Computed values

formula & system & functional & remark & result \\
\hline
amorphous InGaZnO4 of low density (5.24 g/cm³) & O atom (neighbours Zn at 1.98 Å (which has 4 O), Ga at 2.13 Å (4 O), In at 2.17 Å (5 O), In at 2.25 Å (5 O); 2.69 Å from the defect) at an O vacancy (charge +1; the missing O was bonded to 2 Ga and 1 Zn; nearest metals Ga at 1.8 Å, Zn at 2.1 Å, Ga at 2.5 Å, In at 3.4 Å and In at 3.7 Å) & r2SCAN & not checked against measurements; a learned potential made the glass; this form is never the stable one in HSE06 & isotropic ¹⁷O hyperfine coupling -71.0 MHz; principal ¹⁷O hyperfine value (smallest in size) -60.5 MHz; principal ¹⁷O hyperfine value (middle in size) -60.8 MHz; principal ¹⁷O hyperfine value (largest in size) -91.9 MHz \\
abstraction reaction RhCl(CO)2 + SiCl3 → Rh(CO)2 + SiCl4 in the gas phase & - & ωB97X-D3(BJ) & - & Rh-Cl distance (reacting bond in the first reactant) 2.24 Å; Rh-Cl Mayer bond order (reacting bond in the first reactant) 0.84; Hirshfeld charge on the Rh in the first reactant 0.27 e \\
gaseous WO(OMe) & name: methoxooxotungsten & B2GP-PLYP-D3(BJ)//ωB97X-D3(BJ) & the doublet is spin-contaminated, so the true gap may differ much & electronic energy of the doublet relative to the quartet 0.34 eV \\
gas-phase reaction TiCl3(OSiH3) → TiCl3 + OSiH3 & - & a collision-limit estimate on PBE0-D3(BJ) & not checked against measurements & log10 of an upper bound on the high-pressure rate constant in s⁻¹ (200 °C) -29.7; log10 of an upper bound on the high-pressure rate constant in s⁻¹ (300 °C) -21.2; log10 of an upper bound on the high-pressure rate constant in s⁻¹ (400 °C) -15.3 \\